First-principles data

ordered Cd₀.₈Hg₀.₂Se (100) in I4̄m2, no. 119 (8.6 Å film) was studied in HSE06, where its computed direct gap Eg,dir equals 1.911 eV. Within r2SCAN, IrKSe₂ in R3̄m, no. 166 is found to have a computed direct gap Eg,dir of 1.403 eV.